Calculated properties

orthorhombic As2Lu3Se (space group Immm), spin-orbit: if heavy / the Boltzmann equation for a metal (r2SCAN, scaled by Ziman's formula, with PBEsol's spin-orbit correction) / r2SCAN Ziman electron-phonon resistivity at 77 K, SOC-corrected where applicable 2.74 μΩ cm
orthorhombic CeO8Pd6 (space group Immm) / DFT-r2SCAN / κ_lat along the a axis at 300 K from the phonon Boltzmann equation in r2SCAN 13.72 W/(m·K) / BTE-calculated b-direction phonon thermal conductivity κph at 300 K in r2SCAN 24.76 W/(m·K) / c-axis κ_lat at 300 K from first-principles Boltzmann transport (r²SCAN) 19.41 W/(m·K) / r2SCAN BTE mean free path Λ50 at 50% thermal conductivity accumulation at 300 K 67.3 nm / isotopically pure average lattice thermal conductivity at 300 K (r2SCAN, BTE) 20.12 W/(m·K) / four-phonon (4ph) share of scattering among the phonons responsible for heat transport at 300 K from the Peierls–Boltzmann equation in r2SCAN 4.3 %
tetragonal HgLi2O4Si (space group I-42m) / DFT-HSE06 / minimum same-k energy spacing from the lowest conduction band to the next near the conduction band minimum in HSE06 4.4 eV
rhombohedral Be2Ni (space group R3m) / DFT-r2SCAN / ΔHf -0.2 eV per atom
orthorhombic AuCdCsTe2 (space group Cccm) / r2SCANh (remark: without LO-TO splitting) / highest Γ-point phonon frequency 193 cm^-1
trigonal AsIn2Pt2 (space group P3m1) / DFT-r2SCAN / ΔHf -0.4 eV per atom
Ti5C4H (space group P3m1) / DFT-r2SCAN / G 157 GPa / modulus of elasticity 379 GPa
trigonal Cu2MgTe2 (space group P-3m1) / DFT-r2SCAN / B0 61 GPa
Sr18NiTi6Ge2O36 (space group Fmmm) / r2SCAN, of the electrons alone, at long wavelengths / refractive index 2.141 / refractive index anisotropy (Δn) 0.078
rhombohedral Cl6SbY (space group R-3) / r2SCAN+rVV10 / ΔHf -1.8 eV per atom
orthorhombic BiSbSr (space group Cmmm) / r2SCAN+rVV10 / density ρ 7.15 g/cc / energy above the lowest-energy combination of other phases 24 meV per atom / energy of cohesion 3.19 eV per atom / Fermi-level density of states 0.29 per eV per atom
orthorhombic AuS (gold monosulfide) (space group Cccm) / Meep, on r2SCAN with the gap of HSE06 / extinction ratio of the wire grid at 193 nm 37.4 dB / wire grid polarizer transmission (193 nm) 25 %
Ni3Pt (space group P63/mmc), (10-10) surface / DFT-r2SCAN / vacuum work function 4.8 eV
cubic Ac3S4 (space group I-43d) / r2SCAN+rVV10 / density ρ 7.34 g/cc / energy above the lowest-energy combination of other phases 22 meV per atom / energy of cohesion 5.85 eV per atom / Fermi-level density of states 0.91 per eV per atom
hexagonal WP (tungsten phosphide) (space group P-6m2) / DFT-r2SCAN / density ρ 12.35 g/cc / energy above the lowest-energy combination of other phases -90 meV per atom / energy of cohesion 6.11 eV per atom / Fermi-level density of states 0.36 per eV per atom; vs lab value: WP (MnP type, Pnma): density = 12.06 g/cm³ (direct density measurement)
orthorhombic Sc2Mo3O12 (scandium molybdate) (space group Pbcn) / DFT-r2SCAN / density ρ 3.06 g/cc / energy above the lowest-energy combination of other phases -67 meV per atom / energy of cohesion 6.14 eV per atom
monoclinic Ag2In2Mo9Se11 (space group C2/c) / DFT-HSE06 / ΔHf -0.5 eV per atom
AlAsO4 (space group Cmmm), temperature: 300, grain: 20 / DFT-r2SCAN / max. principal κL (300 K, BTE, r2SCAN) 68.36 W/(m·K) / isotopically pure average lattice thermal conductivity at 300 K (r2SCAN, BTE) 49.94 W/(m·K) / four-phonon (4ph) share of scattering among the phonons responsible for heat transport at 300 K from the Peierls–Boltzmann equation in r2SCAN 3.3 % / r2SCAN BTE mean free path Λ50 at 50% thermal conductivity accumulation at 300 K 71.1 nm / κ_lat along the a axis at 300 K from the phonon Boltzmann equation in r2SCAN 54.39 W/(m·K) / BTE-calculated b-direction phonon thermal conductivity κph at 300 K in r2SCAN 26.77 W/(m·K)
orthorhombic InSbO4 (indium antimonate) (space group Cmmm) / DFT-HSE06 / theoretical Eg^dir 2.56 eV / theoretical electronic band gap Eg with SOC included 2.56 eV
orthorhombic FeAsO4 (ferric arsenate) (space group Cmmm) / r2SCAN+U (remark: without LO-TO splitting) / highest Γ-point phonon frequency 793 cm^-1
trigonal Al5B6O18Rh (space group P-3) / DFT-r2SCAN / G 145 GPa / modulus of elasticity 359 GPa
LuVNi2SnGe (space group P-4m2) / DFT-HSE06 / ΔHf -0.5 eV per atom
BaSbO3 (space group I4/m), (101) surface / DFT-r2SCAN / valence band maximum below the vacuum level 3.8 eV
orthorhombic K2MgS2 (space group Ibam), temperature: 300 / Boltzmann equation in r2SCAN / avg. lattice thermal conductivity (LTC) at 300 K with the r2SCAN meta-GGA 1.61 W/(m·K) / lowest directional κL at 300 K (r2SCAN, phonon BTE) 1.16 W/(m·K) / highest-to-lowest directional ratio of lattice thermal conductivity κl at 300 K obtained by solving the BTE with r2SCAN force constants 1.94 / mean fractional phonon linewidth at T = 300 K from r²SCAN Boltzmann transport calculations 3.67 % / wave-like tunneling fraction of the lattice thermal conductivity at 300 K from the Boltzmann transport equation with r2SCAN 13.23 %
tetragonal LiN2V (100) (space group I-42d) / DFT-r2SCAN / surface energy σ 1.7 J m-2
orthorhombic FeO16SbTi6 (space group Pmmm) / r2SCAN+U, with PBEsol+U's ε∞ / ε(0) 201
tetragonal Mo2B (dimolybdenum boride) (space group I4/m) / DFT-r2SCAN / lowest principal value of ρe-ph at 300 K from the r2SCAN functional 27.42 μΩ cm / r2SCAN electrical resistivity anisotropy ratio (max/min) 1.19 / phonon-limited resistivity at 77 K from the Ziman formula (r2SCAN) 3.12 μΩ cm / r2SCAN relative temperature coefficient of the electron-phonon resistivity, d(ln ρ)/dT, at 300 K 0.400 % per K / τ_Drude (300 K, r2SCAN) 6.1 fs / Drude plasma frequency calculated with r2SCAN 5.10 eV
Rb2(SeH)I (space group R3m) / r2SCAN+rVV10 / B0 13 GPa
hexagonal MoN4V3 (space group P-6m2) / DFT-r2SCAN / room-temperature resistivity 11 μΩ cm
orthorhombic Al2CdN4Sn (space group Pmn2_1) / r2SCAN+rVV10 / density ρ 5.59 g/cc / energy above the lowest-energy combination of other phases 77 meV per atom / energy of cohesion 4.71 eV per atom
tetragonal BaLa2O5Zn (space group I4/mcm) / r2SCAN, Reuss's bound at 300 K / BR (300 K, r2SCAN) 111.8 GPa
Ba2CaMg2As2F4 (space group I4/mmm), gap: HSE06, wavelength: 193, thickness: 500 / r2SCAN with independent particles and HSE06's gap, at long wavelengths / index of refraction n(λ → ∞) at the independent-particle level 2.26 / long-wavelength birefringence in the independent-particle approximation 0.039